* Ba2CuTeO6 (space group C2/m): HSE06 (remark: doubtful) computed maximum bandgap in the neighbourhood of the Fermi energy 2.845 eV
* tetragonal Zr4NiCu (space group P4/mcc, No. 124): r2SCAN lattice parameter a 6.582 Å, c lattice constant 5.171 Å
* Cr2Ta2C3 (space group C2/m), (001) surface, 9.7 Å film: r2SCAN DOS within ~0.2 eV of EF 0.471 states/eV per atom, spin polarization near EF 31.85 %, maximum atom-resolved spin moment 2.945 Bohr magnetons
* monoclinic MgCdZn4O6 (space group Pm, No. 6), In at the Mg position, 1 in 4: HSE06 computed maximum bandgap in the neighbourhood of the Fermi energy 1.813 eV, computed energy of the lowest unoccupied state relative to the highest occupied state 0.000 eV
* trigonal AuInSb (space group P3m1, No. 156): PET-OMAD-S (machine-learned potential) frequency of the lowest Γ-point optical mode (negative values denote imaginary frequencies) 93.12 cm-1
* tetragonal Fe3Co2Ni (space group P4mm, No. 99): HSE06 computed bandgap 0.00 eV
* orthorhombic Sr2Ag4SbAs3 (space group C222, No. 21): PBEsol DOS within ~0.4 eV of EF 0.243 states/eV per atom
* monoclinic Be4SbAsN6 (space group Cm, No. 8): r2SCAN average distance from Sb to its 4 nearest neighbors 1.988 Å, average distance from As to its 4 nearest neighbors 1.816 Å
* monoclinic In5Ga2Te5Se2 (space group Cm, No. 8): SOGGA DOS within ~0.4 eV of EF 0.413 states/eV per atom
* Ti6AlInO2 (space group Amm2): r2SCAN E_form -1.34 eV atom⁻¹
* WAs2 (space group C2/m): PBEsol DOS within ~0.4 eV of EF 0.399 states/eV per atom
* Mg4Cd4S4Te3Se (space group I4/mmm): PET-MAD-S 1.6 (machine-learned potential) θD from the mean sound velocity 291.6 K